Simulation summary

Within PET-MAD-S 1.6 (machine-learned potential), the (11-20) surface of YH2Cl (P6/mmm) (3.8 Å film) is found to have a surface energy of 0.4 J/m².
Within HSE06, the (110) face of TiNbV (P4/nmm) (4.5 Å film) (remark: doubtful: it includes the strain energy of another functional's geometry) is found to have a surface energy of 2.2 J/m².
Within BEEF-vdW, the (11-20) face of dicalcium nitride hydride (Ca2NH) (R-3m) (14.1 Å film) (remark: doubtful: it includes the strain energy of another functional's geometry) is found to have a surface energy of 1.2 J/m².
Within HSE06, the (001) surface of V6Mo2Mn (C2/m) (18.9 Å film) (remark: doubtful: it includes the strain energy of another functional's geometry) is found to have a surface energy of 3.2 J/m².